Simulation summary

Within Boltzmann equation in r2SCAN, MgAgSb (I-4c2) (temperature: 300) is found to have a mean relative phonon linewidth at room temperature (r2SCAN) of 8.1 %.